First-principles data

## Sr2SeF2 (0001) in P-3m1, trigonal
r2SCAN results
surface energy: 0.49 J/m2

## Zr3V2Si3C in P6_3/mcm, hexagonal
PBEsol results
formation energy: -0.88 eV/atom